Calculated properties

S migration by the interstitial mechanism in ScAl [Pm-3m] (at the highest saddle for diffusion in three dimensions, S next to 3 Al and 2 Sc, host Al displaced off the lattice sites) was studied in r²SCAN, where its d_min(S-Al) equals 2.18 Å, its d_min(S-Sc) equals 2.44 Å, its S–vacancy distance (vacancy on the nearest ideal Al site) equals 1.10 Å and its jump length λ of the sulfur atom equals 2.38 Å.